Computed values

formula; case; functional; remark; d_min(Si-Ni) at the antisite atom [Å]; distance from the Si antisite atom to the nearest other Si atom [Å]; Bader charge of the Si antisite [e]; Voronoi polyhedron volume, Si antisite [Å3]
Si substituting for Ni at the coincidence interface of Pnma NiSi(010) with two sheets of graphene; most stable site, one antisite atom per 1.13 nm², matched at 4:21 surface cells, rotated by 12.6°, graphene strained by 2.4% and 1%; r2SCAN+rVV10; an idealized interface, with no sites tried inside the graphene; 2.28; 2.41; 0.24; 18.5